crystal  symmetry  functional  theoretical E_gap [eV]
La2AsTe  P63/mmc  MS0  0.00
carbon dioxide phase III  -  r2SCAN+rVV10  7.17